DFT results

| Compound | Space group | Case | Theory | Remark | ΔH$_f$ [eV per atom] |
|---|---|---|---|---|---|
| Cu$_3$AgHg$_2$Sn$_2$S$_4$Se$_4$ | P1, triclinic | - | DFT (LDA) | doubtful: it includes the strain energy of another functional's geometry | -0.29 |
| V$_3$Ru$_3$Ga$_2$ | R3m, rhombohedral | - | hybrid DFT (HSE06) | doubtful: it includes the strain energy of another functional's geometry | -0.56 |
| RhGaSe$_3$ | P2$_1$/m, monoclinic | - | r²SCAN+rVV10 | doubtful: it includes the strain energy of another functional's geometry | -0.54 |
| K$_2$Ni$_4$Te$_3$Se | Amm2, orthorhombic | - | hybrid DFT (HSE06) | - | -0.48 |
| Ga$_2$Te$_3$Se$_2$ | C2/m, monoclinic | - | HSE06+D3(BJ) | - | -0.35 |
| Ag7CuAu | Cm | - | DFT-PBEsol | - | 0.01 |
| Mg$_2$Zn$_6$SeS$_3$Te$_4$ | Fmm2, orthorhombic | - | SevenNet-l3i5 (machine-learned potential) | - | -0.71 |
| YFe6Si6 | P6/mmm | - | r²SCAN+rVV10 | doubtful: it includes the strain energy of another functional's geometry | -0.36 |
| Sr$_3$CoC$_3$N$_3$ | P6$_3$/m, hexagonal | - | SevenNet-l3i5 (machine-learned potential) | - | -0.69 |
| Rb2CuAuCl2Br4 | I4/mmm | - | r²SCAN+SOC | doubtful: it includes the strain energy of another functional's geometry | -1.21 |
| Fe$_4$ZnGa | C2/m, monoclinic | - | DFT (r2SCAN) | - | -0.06 |
| KLi$_2$F$_3$ | I4/mmm, tetragonal | - | DFT (LDA) | doubtful: it includes the strain energy of another functional's geometry | -3.03 |
| LaCrSe$_3$ | Pnma, orthorhombic | - | hybrid DFT (HSE06) | doubtful: it includes the strain energy of another functional's geometry | -1.58 |
| CaHgBr$_2$ | R$\bar{3}$m, rhombohedral | - | DFT-PBEsol | - | -1.55 |
| CaBiBS$_4$ | C2/m, monoclinic | 2D sheet, number of layers: 1 | DFT (LDA) | doubtful: it includes the strain energy of another functional's geometry | -0.89 |
| HgZn$_4$S$_3$Se$_2$ | Imm2, orthorhombic | - | vdW-DF-cx | - | -0.67 |
| BaAg$_2$Bi$_2$ | P4/nmm, tetragonal | - | hybrid DFT (HSE06) | doubtful: it includes the strain energy of another functional's geometry | -0.50 |
| Pt$_2$Ni$_8$Ga | C2/m, monoclinic | - | DFT-PBEsol | - | -0.15 |
| Sn7C | P-43m | - | r²SCAN+rVV10 | doubtful: it includes the strain energy of another functional's geometry | 0.40 |
| Hf$_3$Zr$_5$Au$_8$In$_4$ | Amm2, orthorhombic | - | DFT-PBEsol | - | -0.56 |
| Ca4YSe5 | I4/mmm | - | rev-vdW-DF2 | doubtful: it includes the strain energy of another functional's geometry | -2.05 |
| MgYAl$_4$ | P$\bar{3}$m1, trigonal | - | DFT (r2SCAN) | - | -0.30 |
| Nb$_3$CN$_2$ | P$\bar{6}$2m, hexagonal | - | DFT-PBEsol | - | -1.03 |
| TaNbN | Cm, monoclinic | - | DFT (r2SCAN) | - | -1.07 |